First-principles data

We ran CCSD(T) with measured sublimation enthalpies on the reaction RuH2(PF3)4(g) + 2 O2(g) → Ru(s) + 4 POF3(g) + H2(g) and found that its reaction enthalpy ΔH at T = 298 K is -10.23 eV. We ran CCSD(T) with measured sublimation enthalpies on the reaction Rh(hfac)(CO)2(g) + 7/4 O2(g) → Rh(s) + 5/2 CF2O(g) + 1/2 CO2(g) + 4 CO(g) + HF(g) (hfac: hexafluoroacetylacetonate) and found that its reaction enthalpy ΔH at T = 298 K is -5.91 eV. We ran ωB97M(2) with measured sublimation enthalpies on the reaction Mo(PhEt)2(g) + 8 HCHO(g) → Mo(s) + 8 C2H2(g) + 8 CO(g) + 10 H2(g) (PhEt: ethylbenzene) (remark: the same calculation in ωB97M-V missed its lab check) and found that its reaction enthalpy ΔH at T = 298 K is 17.84 eV. When the reaction IrCp(CO)2(g) + 1/2 HCHO(g) → Ir(s) + CpH(g) + 5/2 CO(g) is calculated with ωB97M-V with measured sublimation enthalpies (remark: this method missed its lab check), the reaction enthalpy ΔH at T = 298 K is 0.72 eV.